DFT results

1. diamond cubic Si (Fd-3m), W on Si's site, charge -1, 1 unpaired electron: hybrid DFT (HSE06) (remark: from a small supercell, whose images affect the defect strongly) distance from W to Si (the 4 nearest Si) 2.40 Å